Simulation summary

FeNiB2, (010) thin film, thickness: approx. 9 Å, indexing: ordered cell by r2SCAN -> WF 5.26 eV
Ti2CN (R-3m), (10-10) surface, 5.2 Å film by r2SCAN -> WF 4.04 eV